Crystal & System & Functional & Shortest adsorbate-to-substrate N–Ru bond distance [angstrom] & r(N–H) within the adsorbate [angstrom] & Internal N-N bond length of the adsorbate [angstrom] \\
\hline
N2H4 adsorbed on Ru(0001) precovered with 1.3 cod per nm² & 1.59 nm² cell, cod: 1,5-cyclooctadiene & rev-vdW-DF2 & 2.20 & 1.03 & 1.47 \\